First-principles data

According to LDA, monoclinic SrPbHf$_{2}$S$_{2}$O$_{4}$ (Cm) (remark: doubtful: it includes the strain energy of another functional's geometry) has an E$_{mix}$ (ref. SrPbHf$_{2}$O$_{6}$ and SrPbHf$_{2}$S$_{6}$, both Imm2) of 37.29 meV per atom.